First-principles data

Formula & Space group & System & Method & Remark & Result & lab value \\
\hline
W2FeB2 & P4/mbm & C substituting for B, 1 in 12 & HSE06 & doubtful: it includes the strain energy of another functional's geometry & substitutional energy 2.30 eV & - \\
MnGaGe & I4/mmm & - & PBEsol & - & incompressibility 132 GPa & - \\
BaLaCuS$_{3}$ (010) surface & P2$_{1}$/m & 8.1 Å film & HSE12s & - & computed smallest valence-to-conduction band gap at the same k-point 2.583 eV & - \\
Al1 Ir1 Mo5 Ru1 & #25 & neutral ruthenium on the iridium site, 32-atom cell, from the pure elements & rev-vdW-DF2 & doubtful: it includes the strain energy of another functional's geometry & ΔE$_{f}$ 0.58 eV & - \\
MnVP$_{2}$O$_{8}$F$_{2}$ & P$\bar{1}$ & point defect O$_{i}^{0}$, 28-atom cell & HSE06 & - & computed largest eigenvalue gap in the neighborhood of the Fermi level 3.002 eV; computed energy separation between the highest filled and lowest empty states 3.002 eV; net spin magnetisation per cell 8 μB; largest local spin magnetic moment μ$_{spin}$ 3.489 μB & - \\
Sc6Cu4AlIn & I4/mmm & - & BLYP & doubtful: it includes the strain energy of another functional's geometry & E$_{f}$ -0.34 eV/atom & - \\
CaYPd$_{5}$Si$_{2}$ & P4/mmm & point defect V$_{Si}^{0}$, 36-atom cell & r2SCAN & - & mean outward displacement of first-shell atoms from the defect site -0.069 Å; largest atomic shift in the host crystal 0.224 Å & - \\
PtS2 & R-3m & - & HSE06+D3 & - & lattice parameter a 3.523 Å; cell length c 32.27 Å; theoretical density 7.447 g/cm³; mean nearest-neighbor separation 2.369 Å; mean interlayer distance 5.378 Å & PtS2 (P-3m1): density = 7.66 g/cm³ (298 K) \\
L10 NbIr & - & point defect Cd$_{Ir}$, 1 in 16 & HSE06 & doubtful: it includes the strain energy of another functional's geometry & substitutional energy 1.55 eV & - \\
TaVSi (001) surface & Pnma & 15.7 Å film & PET-OMat-S (machine-learned potential) & - & surface formation energy 2.75 J/m2 & - \\
Pt2Te3Se & Pmc21 & - & PBEsol & - & theoretical density 10.10 g/cm³; mean nearest-neighbor separation 2.620 Å; lattice parameter a 3.998 Å; lattice parameter b 5.146 Å; cell length c 13.62 Å; mean bond length at the Te site for 3-fold coordination 2.689 Å & - \\
orthorhombic perovskite YGaO$_{3}$ & - & - & r2SCAN & - & lattice parameter a 5.535 Å; lattice parameter b 7.545 Å; cell length c 5.256 Å & - \\
Li4Sr3Si2N6 & C2/m & neutral Sr vacancy (16-fold site), 45-atom cell & HSEsol & - & computed largest eigenvalue gap in the neighborhood of the Fermi level 2.662 eV; computed energy separation between the highest filled and lowest empty states 0.343 eV; net spin magnetisation per cell 1.995 μB; largest local spin magnetic moment μ$_{spin}$ 0.249 μB & - \\
CuSiO$_{3}$ & Pmma & point defect P$_{Cu}$, 1 in 6 & HSE06+D3(BJ) & not the ground state & computed energy separation between the highest filled and lowest empty states 1.661 eV; net spin magnetisation per cell 4 μB; largest local spin magnetic moment μ$_{spin}$ 0.782 μB & - \\
Sc$_{8}$PdCu$_{2}$ & C2/m & - & PBEsol & - & density of states within about 0.4 eV of the Fermi energy 0.982 states/eV per atom; Voigt–Reuss–Hill shear modulus 32.28 GPa; modulus of elasticity (Hill average) 84.98 GPa; Poisson's ratio (Voigt–Reuss–Hill average) 0.316; speed of sound (longitudinal, polycrystalline) 5.168 km/s; polycrystalline shear wave velocity 2.678 km/s & - \\
ZrIrSb & P$\bar{4}$2m & - & vdW-DF3-opt2 & - & E$_{f}$ -0.64 eV/atom & - \\